* bcc Ar (space group Im-3m): DFT (LDA) (remark: doubtful) direction-averaged hole mass mh (harmonic mean) 1.887 m0